* PrMo2Si2C (space group P4/mmm): r²SCAN+rVV10 K_0 182 GPa
* Ti4MoCo3 (space group P4/mmm): r2SCAN mean atomic volume 14.0 A^3/atom
* Ti4ZnGa5 (space group P4/m): r2SCAN electron–phonon coupling constant times mean square phonon energy (r2SCAN, including any spin–orbit correction) 179 meV², logarithmic average phonon frequency ω_log in r2SCAN, including any spin-orbit correction 20.8 meV
* Ho2Pt2O7 (space group Fd-3m): r2SCAN K_0 219 GPa
* La2MgO4 (space group Cmce), start: r²SCAN, carriers: holes: G0W0@r²SCAN, with spin-orbit coupling where it matters, at 300 K hole DOS effective mass (G0W0) 3.94 mₑ
* ZnSiAsP (space group Cc), carriers: electrons: a model fitted to full electron-phonon transport (PBEsol, on bands fitted to HSE06's, with spin-orbit coupling) optimal orientation-averaged n-type S²σ from a model fitted to full e-ph matrix elements 21 μW/(cm K²)
* DyHCl2 (space group P63/mmc), (0001) face: r²SCAN+rVV10 (remark: 4f levels left out) ionization energy 7.57 eV
* CaV3O5 (space group Cmcm): r2SCAN shear modulus of elasticity 87 GPa, Young's modulus E 225 GPa
* CrTa3S6 (space group P6322): r²SCAN+rVV10, with independent particles 365 nm k value of the film 1.36, film refractive index at 365 nm 2.95
* chalcopyrite-type ZnGeP2: an optimally tuned hybrid (PBE-based) tuned amount of Fock exchange in the short range 21.5 %, position variance ⟨r²⟩ − ⟨r⟩² of the tuning Wannier function 3.05 Å²
* Ba3Ti2O7 (space group I4/mmm): r²SCANh ΔE_f -3.35 eV/atom
* YPd2In (space group P63/mmc): r2SCAN mean atomic volume 20.2 A^3/atom
* Ti6C5 (space group C2/m): r2SCAN ΔE_f -0.98 eV/atom
* KInTe2 (space group I4/mcm): a photodiode's simulation (drift-diffusion, with HSE06's gap and AMSET on r²SCAN's bands) efficiency-bandwidth product 0.00 GHz, QE at 670 nm 0.00 %
* ordered ZnSe0.2S0.8 (space group I-4): r²SCANh net magnetic moment μ 0.00 μB per atom
* Sc4HfN5 (space group I4/mmm): r2SCAN net magnetic moment μ 0.00 μB per atom